First-principles data

Compound; Symmetry; Case; Functional; Remark; Result
orthorhombic Na3PuO4; Fmmm, No. 69; -; PBE0; -; maximum local spin moment 2.731 Bohr magnetons
Al2B4As3PSb2; Cm; -1.5% uniaxial strain along [010]; DFT (r2SCAN); -; electron effective mass m* 0.30 m_0
rhombohedral B7P3As2Sb2; R3m, No. 160; -; DFT (PBEsol); -; average volume per atom 13.9 Å^3/atom
orthorhombic Lu2Sc6SbAs7; Imm2, No. 44; uniaxial [010] strain of -1%; DFT (r2SCAN); -; "strain energy 1.239 meV per atom; uniaxial stress (tension positive) -1.853 GPa"
tetragonal Ni3Au4; I4/mmm, No. 139; spin-unpolarized; mBEEF; doubtful: it includes the strain energy of another functional's geometry; energy with respect to the ferromagnetically initialized state 61.30 meV per Ni atom
tetragonal Si5C3; P-4m2, No. 115; -; TPSS; -; average volume per atom 13.4 Å^3/atom
Au2CuSb; P4/mmm; on the lattice of Au2CuBi; DFT (PBEsol); doubtful; D(E) averaged from about 0.2 eV below to about 0.2 eV above E_F 0.306 states/eV per atom
ZnV2O2F8; C2/m; at 1 GPa; rev-vdW-DF2; -; "cell parameter a 8.368 Å; c-axis lattice parameter 7.231 Å; mass density 3.268 g/cm3; average nearest-neighbour interatomic distance 1.773 Å; avg. NN distance at the Zn site (6 neighbors) 2.030 Å"
tetragonal Zr5GaSn2; I4/mcm, No. 140; -; PET-OMat-S (machine-learned potential); -; lowest zone-center optical phonon frequency (negative if imaginary) 51.07 1/cm
monoclinic MgCd3SeTe3; Cm, No. 8; -; DFT (PBEsol); -; electron effective mass m* 0.09 m_0
monoclinic Sb2STe2; Cm, No. 8; -; optB88-vdW; doubtful: it includes the strain energy of another functional's geometry; heat of formation -0.14 eV per atom
cubic Cr3Al; Pm-3n, No. 223; -; BEEF-vdW; -; bulk modulus B_0 209 GPa
trigonal Mn2Co3Zn; P-3m1, No. 164; -; DFT (PBEsol); -; net magnetization 1.20 Bohr magnetons per atom
triclinic Si4CSn2Ge; P1, No. 1; Cm atomic arrangement with 67% mixed pairs; hybrid DFT (HSE06); -; D(E) averaged from about 0.4 eV below to about 0.4 eV above E_F 0.138 states/eV per atom
hexagonal ScAs (scandium monoarsenide); P63/mmc, No. 194; -; DFT (r2SCAN); -; "mass density 4.695 g/cm3; average nearest-neighbour interatomic distance 2.769 Å; cell parameter a 3.852 Å; c-axis lattice parameter 6.599 Å; avg. NN distance at the As site (6 neighbors) 2.769 Å"
rhombohedral Fe2Se3 (diiron triselenide); R-3, No. 148; magnetic ordering: ferromagnetic; hybrid DFT (HSE06); -; maximum local spin moment 2.924 Bohr magnetons
monoclinic NS (nitrogen monosulfide); P21/c, No. 14; -; DD-r2SCANH; -; calculated band-gap energy 4.24 eV
TlPbBr3; Pnma; -; DFT (r2SCAN); -; "cell parameter a 8.451 Å; cell length b 4.609 Å; c-axis lattice parameter 17.39 Å; mass density 6.388 g/cm3; average nearest-neighbour interatomic distance 3.098 Å; shortest Pb nearest-neighbor distance 3.022 Å"
orthorhombic CoNiAgCu; Pmm2, No. 25; uniaxial [001] strain of +0.5%; DFT (r2SCAN); -; uniaxial stress (tension positive) 0.800 GPa
Mg2Mn2S3Se; Cm; +3% uniaxial strain along [001], other dimensions held; DFT (PBEsol); -; net magnetization 0.00 Bohr magnetons per atom
tetragonal SrNi2Ga2; I4/mmm, No. 139; -; optB88-vdW; -; D(E) averaged from about 0.2 eV below to about 0.2 eV above E_F 0.706 states/eV per atom
β-krypton(II) fluoride; -; at p = 1 GPa; HSE06+D3; -; calculated band-gap energy 5.11 eV
orthorhombic Sc4P2SbAsO16; Immm, No. 71; -; DFT (r2SCAN); -; longest Sb–X distance (X = first-shell neighbor) 2.048 Å
PuGa2; P6/mmm; +1.5% biaxial strain in the (11-20) plane; DFT (PBEsol); -; out-of-plane strain normal to (11-20) -1.061 %